{"compound": "MgCdZn2O4", "space_group": "R3m, No. 160", "method": "r²SCAN", "remark": "without LO-TO splitting", "highest zone-center phonon [cm⁻¹]": 606}
{"compound": "SrCaZnAs2", "space_group": "Cmc21", "system": "+0.8% biaxial strain in the (100) plane", "method": "r²SCAN", "volume [Å³ per atom]": 25.4}
{"compound": "ScIn2N3", "space_group": "P3m1, No. 156", "method": "r²SCAN", "volume [Å³ per atom]": 15.3}
{"compound": "ScPt2Cd", "space_group": "I-4m2, No. 119", "method": "AM05", "formation energy [eV per atom]": -0.79}
{"compound": "half-Heusler ScPtSb", "system": "-1% (110) biaxial strain", "method": "PET-MAD-S 1.6 (machine-learned potential)", "mean lattice thermal conductivity at 300 K [W/(m K)]": 13.65, "mean lattice thermal conductivity at 300 K with a single isotope of each element [W/(m K)]": 13.74}
{"compound": "PdNiGe", "space_group": "P4/nmm, No. 129", "system": "under uniaxial strain of +1% in the [110] direction", "method": "r²SCAN", "lowest optical phonon at the zone centre (negative if imaginary) [cm⁻¹]": 96.21}
{"compound": "ScNiF6", "space_group": "R-3, No. 148", "system": "at a pressure of 1.5 GPa", "method": "PBEsol", "density of states within about 0.2 eV of the Fermi level [states/eV per atom]": 0.562, "spin polarisation near the Fermi level [%]": 100, "largest spin moment on one atom [μB]": 0.799}
{"compound": "ZrSn2Se6", "space_group": "C2/m, No. 12", "method": "r2SCAN+D3(BJ)", "remark": "without LO-TO splitting", "highest zone-center phonon [cm⁻¹]": 253}